Calculated properties

At the r2SCAN on HSE06 geometries level, the C-Au pair (C_{Si}–Au_{Si}) in Si-I (charge -1, spin 1, about C3v symmetry, nucleus: Si with 4 Si at 2.35 to 2.37 Å, 3.82 Å from the atom with the most spin, mean of 6 alike) shows a Voronoi atomic spin population ρ of 0.040 electrons.
At the DD-PBE0 on HSE06 geometries level, the H-H pair (H_{i}–H_{i}) in HfO2 (Pca21, #29) (charge +1, spin 1/2, about C1 symmetry, nucleus: Hf with 7 O at 2.13 to 2.21 Å and 1 H at 2.45 Å, 2.59 Å from the atom with the most spin) (remark: this charge is never the stable one; the electron may be partly the host's own) shows a Voronoi atomic spin population ρ of 0.198 electrons.
According to DD-PBE0 on HSE06 geometries, the F-vacancy pair (F_{i}–V_{Ge}) in zincblende SiGe (F-43m, #216) (an ordered alloy, charge -1, spin 1, about Cs symmetry, nucleus: Si with 4 Ge at 2.40 to 2.42 Å, 2.42 Å from the atom with the most spin, mean of 2 alike, the higher in isotropic coupling's size of 2 such) has a Voronoi atomic spin population ρ of 0.054 electrons.
At the r2SCAN on HSE06 geometries level, the Ge-C pair (Ge_{Si}–C_{N}) in beta-Si3N4 (charge 0, spin 1/2, on the N site with 3 Si at a mean 1.73 Å, about Cs symmetry, nucleus: C with 2 Si at 1.80 Å and 1 Ge at 1.86 Å, part of the defect and with the most spin) shows a Voronoi atomic spin population ρ of 0.736 electrons.